Calculated properties

compound & system & theory & remark & apparent activation energy relative to the separated reactants [eV] & reaction barrier from the adsorbed state [eV] & ΔE$_{TS}$ = E$_{TS}$(with inhibitor) − E$_{TS}$(without inhibitor), best site on each surface [eV] & final-state energy with products adsorbed, relative to reactants at infinite separation [eV] & overall reaction energy, separated reactants to separated products [eV] \\
\hline
amorphous SiO$_2$ surface with an OH density of 4.1 nm⁻² & reaction O-H* + HfCp(OMe)3 → O-Hf(C5H5)(OMe)2* + MeOH (HfCp(OMe)3 = (cyclopentadienyl)trimethoxohafnium) at a full inhibitor layer of acetic acid (bound by AcOH + OH* → C2H3O2* + H2O; 3.4 per nm²), 1.45 nm² supercell & r²SCAN+rVV10 & not checked against measurements; one patch of a glass that a learned potential made; the slab has a lower form & -0.42 & 0.45 & 0.72 & -0.64 & -0.27 \\